DFT results

- BaPr2CuO5 (No. 127): r2SCAN meta-GGA ratio of bulk to shear moduli (K/G) 2.08, longitudinal elastic wave velocity (v_l) 5.56 km s⁻¹, transverse sound velocity 3.01 km s⁻¹, v_m 3.36 km s⁻¹, Debye temperature θ_D 406 K, κ_ph,min 1.1 W/m·K
- BaPd2Si (No. 194): r2SCAN meta-GGA atomic volume 23 A^3/atom
- LaScS3 (No. 62): r2SCAN meta-GGA dE_g/dP -9.4 meV/GPa, calculated dE_g/d ln V 0.74 eV, calculated hydrostatic deformation potential of the lowest direct gap (dE/d ln V) 0.74 eV, incompressibility K 78.1 GPa
- Fr2YInI6 (No. 225): r²SCAN + SOC magnitude of the valence-band spin splitting 0.00 meV, valence-band spin-splitting coefficient α 0.00 eV Å, conduction-band spin splitting Δ_c 0.00 meV, k-linear conduction-band spin-splitting coefficient 0.00 eV Å